Computed values

Task: estimate the HSE06+D3(BJ) result for Ta-site Hf in PdSe<sub>6</sub>Ta<sub>2</sub> (C2/m) (substituted fraction x = 1/6) (remark: doubtful: it includes the strain energy of another functional's geometry).
Answer: ΔE<sub>sub</sub> -1.06 eV

Q: What does SOGGA11 give for Lu substituting for Sc (8-fold site) in Sc5Ge3 (P63/mcm) (1 in 20)?
A: The ΔE<sub>sub</sub> is 0.27 eV.

Task: estimate the PET-MAD-S 1.6 (machine-learned potential) result for Zn substituting for Zr in Co2ZrSi2 (I4/mmm) (1 in 5).
Answer: ΔE<sub>sub</sub> 3.78 eV

Task: estimate the HSE06 result for Sc-site Ti (site 1 of 3) in AlN<sub>2</sub>Sc (P4mm) (substituted fraction x = 1/12) (remark: doubtful: it includes the strain energy of another functional's geometry).
Answer: ΔE<sub>sub</sub> 0.42 eV

Task: estimate the r²SCAN+rVV10 result for Ir-site Fe in InIrMg<sub>2</sub>O<sub>6</sub> (R3) (substituted fraction x = 1/4) (remark: not the ground state).
Answer: ΔE<sub>sub</sub> -1.54 eV

Task: estimate the LDA result for S-site N in PtSTe<sub>3</sub>Ti (P3m1) (substituted fraction x = 1/4) (remark: doubtful: it includes the strain energy of another functional's geometry).
Answer: ΔE<sub>sub</sub> 0.12 eV

Q: What does r²SCAN+D3(BJ) give for Te-site Bi in Cd<sub>2</sub>Mg<sub>2</sub>S<sub>3</sub>Te (R3m) (substituted fraction x = 1/4) (remark: doubtful: it includes the strain energy of another functional's geometry)?
A: The ΔE<sub>sub</sub> is 2.56 eV.

Task: estimate the SG4 result for Ag-site Au (8-fold site) in Ag<sub>2</sub>AsCuO<sub>4</sub> (P1) (substituted fraction x = 1/10).
Answer: ΔE<sub>sub</sub> 0.99 eV

Task: estimate the LDA result for S-site Se (3-fold site) in As<sub>2</sub>Bi<sub>4</sub>S<sub>3</sub> (P-3m1) (substituted fraction x = 1/12) (remark: doubtful: it includes the strain energy of another functional's geometry).
Answer: ΔE<sub>sub</sub> 0.11 eV

Task: estimate the r²SCAN+D4 result for Si-site Sb in tribarium silicate (Ba<sub>3</sub>SiO<sub>5</sub>) (P-43m) (substituted fraction x = 1/4).
Answer: ΔE<sub>sub</sub> 7.08 eV

Task: estimate the r²SCAN+rVV10 result for Te-site Bi (site 1 of 4) in MoTe<sub>4</sub>Ti (P-3m1) (substituted fraction x = 1/24).
Answer: ΔE<sub>sub</sub> 1.56 eV

Q: What does optB88-vdW give for Sr-site Na (site 2 of 2) in pseudowollastonite-type strontium metasilicate (substituted fraction x = 1/6) (remark: doubtful: it includes the strain energy of another functional's geometry)?
A: The ΔE<sub>sub</sub> is 5.57 eV.